DFT results

When Hg<sub>2</sub>SiGeO<sub>6</sub> in R-3 is calculated with PBEsol+D3, the hole conductivity effective mass (directional harmonic mean) is 2.079 m_e.

We ran rev-vdW-DF2 on W<sub>2</sub>S<sub>3</sub>Te in C2/m and found that its hole conductivity effective mass (directional harmonic mean) is 0.859 m_e.

When BeZnCuGaS<sub>4</sub> in I-4 is calculated with HSE12s, the hole conductivity effective mass (directional harmonic mean) is 0.526 m_e and the formation energy referenced to the I-42m phases of Be<sub>2</sub>CuGaS<sub>4</sub> and Zn<sub>2</sub>CuGaS<sub>4</sub> is -3.809 meV/atom.

When an atomically thin sheet of GaS<sub>2</sub> in P-1 (3L) is calculated with PBEsol+D3, the hole conductivity effective mass (directional harmonic mean) is 2.298 m_e.

We ran OFR2 on ZnGePAs in Cc and found that its hole conductivity effective mass (directional harmonic mean) is 0.143 m_e.

When Mo<sub>2</sub>SeTe<sub>3</sub> in P2/m is calculated with r²SCAN+rVV10, the hole conductivity effective mass (directional harmonic mean) is 1.998 m_e.

We ran r2SCAN meta-GGA on K2SrZn2Se3S in Cm and found that its hole conductivity effective mass (directional harmonic mean) is 0.790 m_e.

When HfZrTiSiO<sub>8</sub> in I-4 is calculated with DFT (PBEsol), the hole conductivity effective mass (directional harmonic mean) is 2.306 m_e, the isotropic shear modulus μ (Hill approximation) is 42.96 GPa, the VRH Young's modulus is 121.4 GPa, the elastic modulus C<sub>11</sub> is 388.4 GPa, the elastic modulus C<sub>12</sub> is 223.4 GPa and the elastic modulus C<sub>13</sub> is 138.7 GPa.

We ran DFT (PBEsol) on SrCuO<sub>4</sub> in P-1 (remark: doubtful: it relaxed to a cell whose proportions differ from the given one's by over 8%) and found that its hole conductivity effective mass (directional harmonic mean) is 3.004 m_e.

We ran r2SCAN meta-GGA on TiSi<sub>2</sub>C<sub>3</sub> in Imm2 (remark: doubtful) and found that its hole conductivity effective mass (directional harmonic mean) is 1.373 m_e.

We ran DFT (PBEsol) on AgBiF<sub>4</sub> in P4/mmm (remark: doubtful) and found that its hole conductivity effective mass (directional harmonic mean) is 4.731 m_e.

When In2Al2AsSb3 in P1 is calculated with r²SCAN+SOC, the hole conductivity effective mass (directional harmonic mean) is 0.102 m_e.

When CdBeHg<sub>2</sub>Te<sub>4</sub> in I-42m is calculated with HSE06 hybrid DFT, the hole conductivity effective mass (directional harmonic mean) is 0.178 m_e and the formation energy referenced to the I-42m phases of CdHg<sub>3</sub>Te<sub>4</sub> and CdBe<sub>3</sub>Te<sub>4</sub> is 4.556 meV/atom.

We ran mBJ on Cs<sub>2</sub>K<sub>2</sub>Mg<sub>4</sub>SbAs<sub>3</sub> in I4mm and found that its hole conductivity effective mass (directional harmonic mean) is 0.747 m_e.

We ran optB88-vdW on PtSe<sub>2</sub>Br<sub>2</sub> in C2/m and found that its hole conductivity effective mass (directional harmonic mean) is 0.658 m_e.

When Cs4Sb2O5 in Cm is calculated with LAK, the hole conductivity effective mass (directional harmonic mean) is 1.899 m_e.

We ran rVV10 on a sheet of Sb4STe5 in Cm (1 layer) (remark: doubtful) and found that its hole conductivity effective mass (directional harmonic mean) is 0.282 m_e.

When Cs<sub>2</sub>Li<sub>2</sub>CdHgSe<sub>4</sub> in C222 is calculated with DFT-LDA, the hole conductivity effective mass (directional harmonic mean) is 0.387 m_e.

When an atomically thin sheet of WMoTe<sub>4</sub> in Cmm2 (3L) is calculated with r²SCAN+rVV10 (remark: doubtful), the hole conductivity effective mass (directional harmonic mean) is 0.493 m_e.

When Pb4CdS5 in I4/m is calculated with r²SCAN+rVV10, the hole conductivity effective mass (directional harmonic mean) is 0.339 m_e.

When CaZnSbH in R-3m is calculated with TM, the hole conductivity effective mass (directional harmonic mean) is 0.174 m_e.

When K<sub>4</sub>AgAu<sub>3</sub>C<sub>8</sub> in Fmmm is calculated with rMS-RPBEl (remark: doubtful), the hole conductivity effective mass (directional harmonic mean) is 0.721 m_e.

When SrCa<sub>3</sub>Ge<sub>2</sub>S<sub>8</sub> in C2 is calculated with LMBJ, the hole conductivity effective mass (directional harmonic mean) is 1.114 m_e.

When Cs<sub>2</sub>CdGeS<sub>3</sub>O in P1 is calculated with HSE06 hybrid DFT (remark: doubtful), the hole conductivity effective mass (directional harmonic mean) is 2.241 m_e.

When Rb<sub>2</sub>GeClBr<sub>3</sub> in Immm is calculated with HSE06 hybrid DFT, the hole conductivity effective mass (directional harmonic mean) is 0.194 m_e.

We ran r2SCAN meta-GGA on KMgSbBr<sub>2</sub>Cl<sub>4</sub> in C2 (remark: doubtful) and found that its hole conductivity effective mass (directional harmonic mean) is 2.836 m_e.

When Hf2SiGeO8 in I-4m2 is calculated with optB88-vdW, the hole conductivity effective mass (directional harmonic mean) is 2.598 m_e.

When Mg6Zn2Se5STe2 in Fmm2 is calculated with DFT (PBEsol) (remark: doubtful), the hole conductivity effective mass (directional harmonic mean) is 0.676 m_e.

When Sr2MgV2O8 in R-3m is calculated with DFT (PBEsol) (remark: doubtful), the hole conductivity effective mass (directional harmonic mean) is 1.774 m_e.

We ran DFT (PBEsol) on BeCuGaSe<sub>3</sub> in Cm (remark: doubtful) and found that its hole conductivity effective mass (directional harmonic mean) is 0.282 m_e.

We ran DFT-LDA on NaMg<sub>2</sub>AlS<sub>4</sub> in I-42m (remark: doubtful) and found that its hole conductivity effective mass (directional harmonic mean) is 1.710 m_e.

When Na<sub>5</sub>Cl<sub>4</sub>Br in C2/m is calculated with r2SCAN meta-GGA (remark: doubtful), the hole conductivity effective mass (directional harmonic mean) is 1.587 m_e.